Compound	Symmetry	Case	Theory	Remark	Result
ZnPt3La4	Pmm2	zinc-site mercury (Hg(Zn)), 1 in 4	HISS	-	density of states N(E) averaged over approximately E_F ± 0.4 eV 0.616 states/eV per atom
GaCuPd2Sc4	R-3m	neutral copper on the gallium site (Cu(Ga)), 32-atom cell	r2SCAN+SOC	-	density of states N(E) averaged over approximately E_F ± 0.4 eV 0.616 states/eV per atom
Al3Fe2Si	Fd-3m	iron-site gallium (Ga(Fe)), 1 in 8	rMS-RPBEl	doubtful: the average over energy may be far from the value at the Fermi level itself, and can even change the other way	density of states N(E) averaged over approximately E_F ± 0.4 eV 0.501 states/eV per atom
SnAuSb	F-43m	neutral copper in an interstitial position (Cu(i)), 24-atom cell	SCAN+rVV10	-	density of states N(E) averaged over approximately E_F ± 0.4 eV 0.361 states/eV per atom
Ti3Ge	Cmcm	-	HSE06	-	density of states N(E) averaged over approximately E_F ± 0.4 eV 0.526 states/eV per atom
Ti6PtTe2	P-62m	-	optB88-vdW	-	density of states N(E) averaged over approximately E_F ± 0.4 eV 0.858 states/eV per atom
AlCo3Zr2	P63/mmc	cobalt-site platinum (Pt(Co)), 16.7% Pt	optB86b-vdW	doubtful: the average over energy may be far from the value at the Fermi level itself, and can even change the other way	density of states N(E) averaged over approximately E_F ± 0.4 eV 0.962 states/eV per atom
Mo2WPt6Cu3	Cmmm	-	r2SCAN	-	density of states N(E) averaged over approximately E_F ± 0.4 eV 0.534 states/eV per atom; energy relative to the composition-weighted average of WPt2Cu and MoPt2Cu in their P4/mmm forms -1.460 meV per atom
Sn2InY2	P4/mbm	neutral indium-site vacancy (V(In)), 30-atom cell	HSE06	-	density of states N(E) averaged over approximately E_F ± 0.4 eV 0.376 states/eV per atom
Sr2Pt4Zn3In	P-4m2	-	HSE06	-	density of states N(E) averaged over approximately E_F ± 0.4 eV 0.281 states/eV per atom
MoTiSi	P31m	-	HSE06	-	density of states N(E) averaged over approximately E_F ± 0.4 eV 0.562 states/eV per atom
Cu2IrMg3	P-3m1	neutral iridium-site vacancy (V(Ir)), 48-atom cell	HSE06	-	density of states N(E) averaged over approximately E_F ± 0.4 eV 0.262 states/eV per atom